First-principles data

r2SCAN+rVV10//rev-vdW-DF2 predicts that the N2H4* → 2 NH2* step on Rh(111) bearing an adlayer of 4.0 NH/nm² (slab cell with a surface area of 1.01 nm²) (remark: the same calculation in rev-vdW-DF2 missed its lab check on clean surfaces' barriers; any barrier to entering the layer is left out; the slab's lower magnetic state isn't used) has an energy of the transition state relative to the gas-phase reactant of -0.91 eV. r2SCAN ΔSCF on r2SCAN+rVV10 geometries predicts that a C atom (bonded to 2 H and 2 C; C-C 1.52 Å) of intact adsorbed BuPO3H2 on dried amorphous SiO2, with strained, exposed Si and 1.4 free OH per nm² (coverage 0.69 per nm²) (remark: not checked against measurements; one small patch, and a learned potential made the glass; the surface is metastable, as it has a lower form; at best metastable, as a reacted form is lower) has a core-level C 1s binding-energy shift (relative to C bonded to 2 H and 2 C in gaseous BuPO3H2, 1.52 and 1.52 Å from its heavy neighbours) of 0.46 eV, an initial-state part of the C 1s shift (relative to C bonded to 2 H and 2 C in gaseous BuPO3H2, 1.52 and 1.52 Å from its heavy neighbours) of 0.95 eV and a final-state (screening) part of the C 1s shift (relative to C bonded to 2 H and 2 C in gaseous BuPO3H2, 1.52 and 1.52 Å from its heavy neighbours) of -0.49 eV. HSE06 predicts that O vacancy with added N near the amorphous HfO2/amorphous InGaZn4O7 interface (0.9 angstroms inside the InGaZn4O7 (amorphous) from interface 2) (remark: one site in one model; a metastable level; the glass itself may hold the carrier; includes a wider rearrangement of the stack; this method missed its lab check) has a transition level above valence band of amorphous InGaZn4O7 (+3/+2) of 2.08 eV, a transition level above valence band of amorphous InGaZn4O7 (+2/+1) of 2.33 eV and a transition level above valence band of amorphous InGaZn4O7 (+1/0) of 2.38 eV. r2SCAN+rVV10 predicts that the band of the bend of OH bonded to Hf and Si (one mode per cell) at the reacting site after the step O-H* + HfCl4 → O-HfCl3* + HCl on OH/H-terminated Si(100)-(2×1) (one of each per dimer, all OH on the same side of the dimer row) (1.2 nm² per periodic cell) (remark: not checked against measurements; this method's intensities are noisy on Si and Ge, and weak ones by twofold or more; the product may have lower forms) has an infrared intensity (per cell, field normal to the surface) of 74 km/mol. B2GP-PLYP-D3(BJ)//ωB97X-D3(BJ) gives gaseous BH2(NH2) (name: aminoborane) (remark: not checked against measurements) an adiabatic ionization energy of 10.43 eV. harmonic transition-state theory on r2SCAN+rVV10//rev-vdW-DF2 gives dissociation of adsorbed cyclo[CH2CH2CH2CH2CH2CH2CH2CH2] into cyclo[CH2CH2CH2CH2CH2CH2CH2CH]* and H* on Ru(0001) (remark: the same calculation in rev-vdW-DF2 missed its lab check on barriers) a log10 of the forward rate constant in s⁻¹ (200 °C) of 6.5, a log10 of the forward rate constant in s⁻¹ (300 °C) of 7.6, a log10 of the forward rate constant in s⁻¹ (400 °C) of 8.4, a log10 of the backward rate constant in s⁻¹ (300 °C, per site at unit coverages) of 4.6 and a log10 of the reaction probability per collision from the gas (300 °C) of -0.1. r2SCAN predicts that an O atom (bonded to 1 In, 1 Ga and 1 Zn; to 2 In, 1 Ga and 1 Zn without the defect; 3.06 Å from the defect) at an O vacancy (charge +2; the missing O was bonded to 2 In, 1 Ga and 1 Zn; nearest metals Zn at 2.0 Å, Ga at 2.4 Å, In at 2.4 Å, In at 2.4 Å and Zn at 3.2 Å) in a-InGaZnO (In:Ga:Zn = 2:1:2) (remark: such values missed their lab check; a learned potential made the glass; includes a lasting rearrangement of the glass) has a quadrupole coupling C_Q of ¹⁷O of 2.73 MHz and a field-gradient asymmetry η of 0.78. ωB97X-D3(BJ) gives gaseous RuH2(CO)2⁻ (doublet, anion of: dicarbonyldihydridoruthenium) a Ru-H distance (center to ligand) of 1.706 Å, a Ru-C distance (center to ligand) of 1.880 Å, a C-Ru-C angle of 99 degrees, a smallest C-Ru-H angle of 89 degrees, a largest C-Ru-H angle of 172 degrees and a H-Ru-H angle of 83 degrees. r2SCAN+rVV10 gives rock-salt Al0.67Sc0.33N with 12.5% of the cations replaced by Ca and 4.17% of the N atoms removed for charge neutrality (cell and ions relaxed to zero stress, single Al26Sc16Ca6N46 SQS cell) a volume per cation site of 20.56 Å³. PBE0-D3(BJ)//ωB97X-D3(BJ) predicts that the gas-phase dissociative ionization e⁻ + Fe(CO)3(NMe3) → Fe(CO)3 + NMe3⁺ + 2 e⁻ (remark: not checked against measurements) has a thermochemical threshold energy at 0 K of 8.93 eV. transition-state theory on rev-vdW-DF2//r2SCAN+rVV10 gives the reaction BuNH2 → C4H10N* + H* (by N-H scission, with the H going to the surface's N; BuNH2 = butylamine) on clean TiN(100) (1.16 nm² slab cell, gas phase at 10 Pa) (remark: this method missed its lab check on sticking probabilities; the product can fall back, so it assumes a further step that takes 1 s) a log10 of the net rate per site in s⁻¹, ignoring competing reactions (150 °C) of -11.7, a log10 of the net rate per site in s⁻¹, ignoring competing reactions (250 °C) of -12.0, a log10 of the net rate per site in s⁻¹, ignoring competing reactions (350 °C) of -12.3 and a log10 of the net rate per site in s⁻¹, ignoring competing reactions (450 °C) of -12.4. vdW-DF2 gives HF adsorbed on bare TiC(100) (coverage 0.82 per nm², reacted: split into F (on Ti) and H (on C), 1 F-H bond opened) (remark: the same calculation in r2SCAN+rVV10 missed its lab check; other products may be lower) a reactive adsorption energy from the gas (negative if exothermic) of -2.11 eV. LDA gives monoclinic P21/c ZrO2 doped with 12.5% Ce on the cation sites (+2% biaxial strain relative to the polar phase's (001) plane, lowest-energy orientation for this phase, one Zr28Ce4O64 SQS cell) (remark: not checked against measurements) a shortest edge of the pseudocubic cell of 5.162 Å, a middle edge of the pseudocubic cell of 5.169 Å and a longest edge of the pseudocubic cell of 5.348 Å. r2SCAN gives an O atom (bonded to 2 In, 1 Ga and 1 Zn; 3.27 Å from the defect) at interstitial H (charge +1; as a hydroxyl; nearest metals Ga at 2.5 Å, Ga at 2.6 Å, In at 2.6 Å, In at 2.7 Å and In at 2.7 Å) in InGaZnO4 quenched into the amorphous state at 3 K ps⁻¹ (remark: not checked against measurements; a learned potential made the glass; without the cell's charged background, about 0.2 eV higher per unit of positive charge; with the core hole its sign may differ) an initial-state O 1s binding-energy shift (relative to its element's mean in the defect-free film) of 0.54 eV and an initial-state O 1s binding-energy shift (relative to the same atom without the defect) of 0.06 eV. r2SCAN+rVV10 predicts that perovskite CaTiO3 ((001) film at +1% biaxial strain, space group P1) (remark: not checked against measurements) has a mean bond length of Ca of 2.476 Å, a shortest bond of Ca of 2.322 Å, an effective coordination number of Ca of 7.7, a largest displacement of Ca from its ideal site of 0.27 Å, a mean bond length of Ti of 1.956 Å and a shortest bond of Ti of 1.905 Å. r2SCAN+rVV10 gives the band of the N-H stretch of weakly hydrogen-bonded NH bonded to Al and Si (one mode per cell) at the reacting site after the step N-H* + SiMe3(NMe2) → N-SiMe3* + HNMe2 on AlN(10-10) with NH2 and H coadsorbed one per site on all first-layer Al and N atoms respectively (0.9 nm² per periodic cell) (remark: the product may have lower forms) a harmonic wavenumber of 3397 cm-1 and a harmonic wavenumber with D in place of H of 2480 cm-1.